low-cristobalite SiO2(101) (single-silanol coverage: 4.9 nm⁻²), band of the Mo-O stretch of O bonded to Mo and Si (mixed with the Si-O stretch of O bonded to Mo and Si; one mode per cell) at the reacting site after the step O-MoCl4* + AlMe3 → O-MoMeCl3* + AlMe2Cl (earlier: MoCl5 binds at O-H and loses Cl as HCl), cell covering 1.6 square nanometres; GGA-PBEsol (remark: not checked against measurements; the product may have lower forms); infrared intensity per cell for polarization perpendicular to the surface 400 km/mol